Simulation summary

Task: estimate the GLLB-SC result for PdGeS<sub>2</sub>Se (#12).
Answer: conduction-band effective mass 0.41 m_0

Q: What does HSE give for Ca<sub>5</sub>As<sub>4</sub>P<sub>4</sub> (#12)?
A: The conduction-band effective mass is 0.44 m_0.

Q: What does GGA-PBEsol give for Ca9TeSe2C9 (P-62m) (remark: doubtful)?
A: The conduction-band effective mass is 1.19 m_0.

Task: estimate the HSE result for Cd<sub>2</sub>SnSeS<sub>3</sub> (#1).
Answer: conduction-band effective mass 0.21 m_0

Q: What does mBJ give for SiBiTe3 (P-31m)?
A: The conduction-band effective mass is 0.27 m_0.

Q: What does GGA-PBEsol give for Mg<sub>3</sub>CdAsSe<sub>2</sub>I (#1)?
A: The conduction-band effective mass is 0.15 m_0.

Q: What does GGA-PBEsol give for K<sub>4</sub>SnPbSe<sub>2</sub>Te<sub>2</sub> (#6)?
A: The conduction-band effective mass is 0.35 m_0.

Q: What does GGA-PBEsol give for Hg2MgZn3SSe5 (Cm)?
A: The conduction-band effective mass is 0.07 m_0.

Task: estimate the AM05 result for BaCaAuO<sub>2</sub>Cl (#10).
Answer: conduction-band effective mass 0.65 m_0

Task: estimate the GGA-PBEsol result for In<sub>4</sub>AlGa<sub>7</sub>P<sub>6</sub>As<sub>6</sub> (#1).
Answer: conduction-band effective mass 0.07 m_0

Task: estimate the r²SCAN result for Rb<sub>2</sub>K<sub>2</sub>HClBr<sub>2</sub> (#10) (remark: doubtful).
Answer: conduction-band effective mass 0.84 m_0

Q: What does BLYP give for NaNbRhIn (#216) (remark: doubtful)?
A: The conduction-band effective mass is 0.14 m_0.

Q: What does r²SCAN give for Mg2GaIn3O8 (R3m)?
A: The conduction-band effective mass is 0.25 m_0.

Task: estimate the r²SCAN result for ordered Ga<sub>0.4</sub>Al<sub>0.6</sub>P<sub>0.6</sub>Sb<sub>0.4</sub> (#44) (remark: doubtful).
Answer: conduction-band effective mass 0.38 m_0

Task: estimate the HSE result for ordered AuAl<sub>0.5</sub>Ga<sub>0.5</sub>GeSe<sub>4</sub> (#5).
Answer: conduction-band effective mass 0.16 m_0

Q: What does HSE06+D3 give for a 2D sheet of ZrSHCl (#160) (2-layer slab)?
A: The conduction-band effective mass is 2.69 m_0.